Calculated properties

* GeY$_{2}$S$_{4}$ in I$\bar{4}$m2, tetragonal: DFT-PBEsol calculated smallest direct gap 1.355 eV